First-principles data

When a full inhibitor layer of 1,3-diisopropylimidazol-2-ylidene (bound by IiPr + H* → C9H17N2*) on methylated amorphous SiO2 (a model of SiOCH), with 2.8 Si-CH3 and 1.4 OH per nm² (1.45 nm² cell, 0.7 molecules per nm²) is calculated with r²SCAN+rVV10 (remark: one more molecule would fit; one patch of a glass that a learned potential made; the slab may have a lower form), the highest occupied Kohn-Sham eigenvalue of the slab, measured from the vacuum level is -5.28 eV and the E_LUMO of the slab relative to E_vac is -0.88 eV. We ran r²SCAN+rVV10 on the etch step (*Si)SiF3 + H2O(g) → *SiH + SiF3(OH)(g) (H2O breaking the last Si-Si back bond; once the site has reacted with 2 F2) on Si(111):F (1 F per top Si) (1.15 nm² cell) (remark: an adsorbed atom starts beneath the surface; its k-points omit Γ, so the gap may be too wide) and found that its slab valence band maximum (VBM) including surface states, relative to vacuum, before reaction is -7.06 eV and its LUMO level of the slab before the etch step (E_vac = 0) is -5.55 eV.